Simulation summary

crystal & case & functional & remark & transition-state energy relative to the separated reactants [eV] & transition-state energy relative to the adsorbed state [eV] & change in transition-state energy on inhibition, inhibited minus uninhibited, most favourable site on each surface [eV] & energy of the adsorbed products relative to the separated reactants [eV] \\
\hline
clean W(110) & reaction HfCl4 → HfCl3* + Cl* at a full inhibitor layer of HCOOH (bound by HCOOH → CHO2* + ½ H2; 7.4 per nm²), 1.48 nm² periodic slab model & optB88-vdW//r²SCAN+rVV10 & not checked against measurements; the inhibitors move aside, over an unknown barrier & -0.36 & 1.22 & 2.08 & -1.00 \\